Calculated properties

According to DFT (r2SCAN), NaInW₂O₈ [P2/c, #13] has an electrons per atom (filled shells, O 2p) of 4.8 and a band centre from the valence band top (filled shells, O 2p) of -2.17 eV.

At the DFT (r2SCAN) level, PtGeAs [P2₁/c, #14] shows an electrons per atom (filled shells, Pt 5d) of 8.8, a band centre from the valence band top (filled shells, Pt 5d) of -4.42 eV, an electrons per atom (filled shells, Ge 4s) of 1.5, a band centre from the valence band top (filled shells, Ge 4s) of -8.73 eV, an electrons per atom (filled shells, Ge 4p) of 2.6 and a band centre from the valence band top (filled shells, Ge 4p) of -3.90 eV.